When the (201̄) ordered Ge₀.₇₅Si₀.₂₅O₂ surface (space group C2/m, No. 12) is calculated with DFT (r2SCAN), the ionization energy is 8.18 eV.